DFT results

compound & symmetry & case & method & average bond length from Ni to its 6 closest atoms [Å] \\
\hline
UCo2Ni2Sn & Imm2 & 1 + 1 superlattice & DFT-PBEsol & 2.423 \\